First-principles data

Task: estimate the PET-MAD-S 1.6 (machine-learned potential) result for MgAg2GeTe4 in No. 82 (under biaxial strain of -0.8% in the (001) plane).
Answer: strain-induced change in total energy 0.484 meV/atom and average in-plane normal stress (+ tensile, − compressive) -0.302 GPa

Task: estimate the GGA-PBEsol result for Zr3Si3N8 in R3 (remark: doubtful).
Answer: average of the 4 shortest interatomic distances from the Zr site 2.098 Å